Simulation summary

- copper, vacancy-assisted diffusion of substitutional In on Cu sites, path: the lowest for long-range travel: r²SCAN (remark: the same calculation in PBEsol missed its lab check) ΔV$_{m}$ (> 0 if the migration barrier rises under compression) 1.9 Å³, strain derivative of the migration barrier for biaxial strain in the (111) plane (tensile positive), minimum over orientations -32 meV/%, rate of change of the diffusion barrier with equibiaxial tensile strain in the (111) plane, highest value over orientations -17 meV/%, minimum strain derivative of the migration barrier over orientations, uniaxial stress along [100] (tensile strain positive) -61 meV/%, maximum strain derivative of the migration barrier over orientations, uniaxial stress along [100] (tensile strain positive) 35 meV/%
- 4H-carborundum, vacancy-assisted diffusion of substitutional B on Si sites, path: the lowest for long-range travel within one plane, charge -2: r²SCAN (remark: a rival form or path lies close; the pair may not be bound; not checked against measurements) ΔV$_{m}$ (> 0 if the migration barrier rises under compression) -0.3 Å³
- C [Fd-3m], Ga migration by the vacancy mechanism, path: the lowest for long-range travel, on C's site, paired with a vacancy of C, charge -2: GGA-PBEsol (remark: depends on the cell's size; the same calculation in r2SCAN missed its lab check) ΔV$_{m}$ (> 0 if the migration barrier rises under compression) 5.2 Å³, strain derivative of the migration barrier for biaxial strain in the (001) plane (tensile positive), minimum over orientations -451 meV/%, rate of change of the diffusion barrier with equibiaxial tensile strain in the (001) plane, highest value over orientations 137 meV/%, minimum strain derivative of the migration barrier over orientations, uniaxial stress along [110] (tensile strain positive) -223 meV/%, maximum strain derivative of the migration barrier over orientations, uniaxial stress along [110] (tensile strain positive) 249 meV/%
- elemental silicon, vacancy-assisted diffusion of substitutional In on Si sites, path: the lowest for long-range travel, charge 0: HSE (remark: the same calculation in r2SCAN missed its lab check) ΔV$_{m}$ (> 0 if the migration barrier rises under compression) 1.4 Å³, strain derivative of the migration barrier for biaxial strain in the (001) plane (tensile positive), minimum over orientations -27 meV/%, rate of change of the diffusion barrier with equibiaxial tensile strain in the (001) plane, highest value over orientations 5 meV/%, minimum strain derivative of the migration barrier over orientations, uniaxial stress along [110] (tensile strain positive) -85 meV/%, maximum strain derivative of the migration barrier over orientations, uniaxial stress along [110] (tensile strain positive) 85 meV/%